Computed values

At the r2SCAN shifted to the HSE06 gap level, Mg2InVN4 (space group Pmn21) shows a refractive index in the long-wavelength limit of 2.39, an electronic dielectric constant of 5.69, a refractive index at 589 nm of 2.51, a Δn(λ → ∞) of 0.104, a birefringence at a wavelength of 589 nm of 0.134 and an Abbe value of 15.
According to r2SCAN, Au2 Ca6 S1 (space group P21/c) has a volume of 30.6 Å^3/atom.
At the r2SCAN level, Fe5IrPt4 (space group Pmmm) shows a mean atoms-in-molecules (AIM) charge on Fe of 0.81 e, a mean atoms-in-molecules (AIM) charge on Ir of -0.76 e and a mean atoms-in-molecules (AIM) charge on Pt of -0.83 e.
According to r2SCAN+rVV10, Ce2 K1 Se6 Tl3 (space group C2/m) has a Ce 4f orbital occupancy per atom of 1.0, a band center ε_4f − E_VBM of occupied Ce states of -1.12 eV, a Se 4p orbital occupancy per atom of 4.5 and a band center ε_4p − E_VBM of occupied Se states of -1.97 eV.
According to r2SCAN, Mn1 Rh2 Sc1 (space group P4/mmm) has a volume of 15.3 Å^3/atom.
At the r2SCAN level, Ag1 Zr8 (space group I4/mmm) shows a Fermi-level DOS projected onto Zr 4d orbitals (per eV per Zr atom) of 1.48 and a Fermi-level DOS projected onto Ag 4d orbitals (per eV per Ag atom) of 0.083.
At the r2SCAN+U level, Cl9 Li1 Tl3 V2 (space group C2/m) shows a m_e* along c of 9.1 m_0.
According to r2SCAN, Ag5 In5 Mg2 (space group Pmmm) has a volume of 22.7 Å^3/atom.
According to r2SCAN, Al9 Ba1 Ru2 (space group P6/mmm) has a CIE L* of 77, a redness (a*) of -2, a CIELAB b* of -2 and a chroma C* of 3.
At the r2SCAN+U+rVV10 level, Cl6 In1 Mn1 Na1 (space group P42nm) shows a Mn 3d orbital occupancy per atom of 5.2, a band center ε_3d − E_VBM of occupied Mn states of -2.54 eV, an In 5s orbital occupancy per atom of 0.8, a band center ε_5s − E_VBM of occupied In states of -6.62 eV, an In 5p orbital occupancy per atom of 1.4 and a Cl 3p orbital occupancy per atom of 5.6.
According to r2SCAN, FeNbTe3 (space group P21/m) (remark: With all its spins parallel, the crystal lies 82 meV per spin above this order in r2SCAN+rVV10, which is far less than in the model. So its spins don't follow the model, and none of these values can be relied on) has an avg. spin mag. moment per Fe (own + induced) of 2.84 μ_B and an avg. spin mag. moment per Nb (own + induced) of 0.40 μ_B.
At the r2SCAN level, Er1 H1 O5 S1 (space group P21/c) shows an electron density-of-states effective mass of 1.1 m_0, an effective DOS N_c (T = 300 K) of 2.7e+19 cm^-3, an energy separation to the next conduction band of 0.11 eV, a hole effective mass m_h* of 7.6 m_0, a hole density-of-states effective mass of 6.1 m_0 and a N_v at room temperature of 3.8e+20 cm^-3.